Computed values

We ran harmonic transition-state theory on RPBE//rev-vdW-DF2 on the elementary step SiH3Br* + * → SiH3* + Br* on Mo(111) (remark: it probably has a faster way to split; no saddle was found on the path) and found that its log10 of the forward rate constant in s⁻¹ at 200 °C is 13.0, its log10 of the forward rate constant in s⁻¹ at 300 °C is 13.1, its log10 of the forward rate constant in s⁻¹ at 400 °C is 13.1, its log10 of the backward rate constant in site⁻¹ s⁻¹ at 300 °C and unit coverages is -4.2 and its log₁₀ of the surface reaction probability per collision from the gas phase at 300 °C is 0.0.